MACE-MPA-0 (machine-learned potential) gives GaIn2P3 (P3m1) a lowest optical phonon frequency at Γ (imaginary shown as negative) of 37.25 cm^-1.